Simulation summary

compound & system & functional & result \\
\hline
monoclinic P21/c Hf$_{0.5}$Zr$_{0.5}$O$_2$ co-doped with Ba (6.25%) and W (6.25%) on the cation sublattice & zero stress, one Hf$_{14}$Zr$_{14}$Ba$_2$W$_2$O$_{64}$ special quasirandom structure (SQS) & r²SCAN+rVV10 & average AIM (Bader) charge of Ba 1.55 e; average AIM (Bader) charge of Hf 2.72 e; average AIM (Bader) charge of Zr 2.68 e; average AIM (Bader) charge of W 3.16 e; average AIM (Bader) charge of O -1.33 e \\
antipolar o-Hf$_{0.25}$Zr$_{0.75}$O$_2$ (Pbca) with 3.12% Ba cation substitution compensated by 1.56% vacancies on the O sublattice & zero stress, one Zr$_{24}$Hf$_7$BaO$_{63}$ special quasirandom structure (SQS) & r²SCAN+rVV10 & average AIM (Bader) charge of Ba 1.53 e; average AIM (Bader) charge of Zr 2.68 e; average AIM (Bader) charge of Hf 2.73 e; average AIM (Bader) charge of O -1.35 e \\